DFT results

crystal & symmetry & system & theory & SCPH lowest static phonon frequency of the superlattice at 20 K with an interatomic potential corrected to the r2SCAN level [1/cm] & static ω of the softest cell-doubling phonon (T = 20 K, SCPH, r²SCAN-corrected ML potential) [1/cm] & static-limit frequency of the softest q = 0 optical phonon at 20 K from SCPH with a machine-learned force field corrected to r²SCAN [1/cm] & static frequency of the lowest zone-center optical phonon, if polar, at 20 K (SCPH, r2SCAN-corrected potential) [1/cm] & SCPH anharmonicity parameter σ at T = 20 K with an interatomic potential corrected to the r2SCAN level & volume at 20 K from SCPH with an r2SCAN-corrected machine-learned potential [Å^3/atom] \\
\hline
N2 Na2 Si1 & Ibam, orthorhombic & temperature: 20 & self-consistent phonons (a learned potential corrected by r2SCAN, on DFT's structure as the potential relaxed it when warm) & -15 & -15 & 59 & 59 & 0.17 & 12.52 \\